Q: What does RPBE + dilute-defect thermodynamics give for interstitial Al in Zr4Al3 [P6/mmm] (remark: not checked against measurements; a host atom left its site as it relaxed)?
A: The effective defect formation energy in the stoichiometric compound at low temperature is 3.93 eV.

Task: estimate the LDA result for wurtzite GaN with Ca on 8.33% of the cation sites and Zr on 8.33% of the cation sites ((0001) film at +2% biaxial strain, one quasi-random Ga40Ca4Zr4N48 cell, single domain) (remark: the same calculation in r2SCAN+rVV10 missed its lab check).
Answer: d33,f (clamped film, out-of-plane) 6.11 pm/V

Task: estimate the r²SCAN result for an O atom (bonded to 2 In and 1 Ga at 1.91 to 2.19 Å) in amorphous 4:2:3 indium-gallium-zinc oxide (non-defective cell, melt-quench realization 6) (remark: such values missed their lab check; a learned potential made the glass).
Answer: NQCC C_Q for ¹⁷O 4.80 MHz and quadrupolar asymmetry parameter ηQ 0.66

Task: estimate the HSE06 on r2SCAN geometries result for an O atom (bonded to 1 In and 2 Ga at 1.88 to 2.13 Å) in amorphous InGaZnO4 of low density (4.75 g/cm³) (defect-free, quenched sample 6) (remark: such values missed their lab check; a learned potential made the glass).
Answer: NQCC C_Q for ¹⁷O 4.27 MHz

Q: What does r2SCAN ΔSCF on r2SCAN+rVV10 geometries give for a Si atom (in C3H9Si; bonded to 3 C, and to 3 W of the surface) of the adsorbed product of the step SiMe3(NMe2) → SiMe3* + NMe2* on W(110) (clean surface) (areal coverage of 0.88 per square nanometer) (remark: its lab check passed, but had no case like this; the product may have lower forms)?
A: The silicon 2p3/2 electron binding energy below the Fermi level after calibration against a single experimental peak is 99.91 eV.

Q: What does HSE06 ΔSCF on r2SCAN geometries give for a substitutional Se impurity at the N site (Se_N) in beta-Si3N4 (charge +1, on the N site with 3 Si at 1.73 to 1.74 Å, atom: Si with 4 N at 1.68 to 2.13 Å and 1 Se at 2.31 Å, 2.3 Å from the defect) (remark: such values missed their lab check; the frozen core may make Si's shifts 10 to 20% too large)?
A: The Si 2p binding energy shift with respect to the pristine bulk is 0.85 eV.

Q: What does PBEsol + Kubo-Greenwood give for randomly located hafnium vacancy defects (V_Hf) in cubic HfN [Fm-3m] (concentration 12% on the hafnium sublattice, 5.8 per 100 sites overall, frozen ions, orientationally averaged) (remark: not checked against measurements)?
A: The ρ_res is 53.1 μΩ-cm and the concentration-normalised residual resistivity of the defects is 9.2 μΩ cm per % of sites.

Q: What does r2SCAN ΔSCF on r2SCAN+rVV10 geometries give for a B atom (in BCl2; bonded to 2 Cl, and to Co of the surface) of reacted BCl3 (split into BCl2 (on Co and Si) and Cl (on Co and Si)) on bare CoSi2(111), ending in a Si-Co-Si trilayer (coverage 0.91 per nm²) (remark: its lab check passed, but had no case like this; other products may be lower)?
A: The boron 1s electron binding energy below the Fermi level after calibration against a single experimental peak is 190.56 eV.